ordered Mg$_{0.25}$Zn$_{0.75}$O (space group P3m1) by hybrid DFT (HSE06) -> E$_f$ -1.84 eV/atom
Rh$_2$CeBaP$_2$ (space group P$\bar{3}$m1) by DFT-PBE -> average volume per atom 21.4 Å^3/atom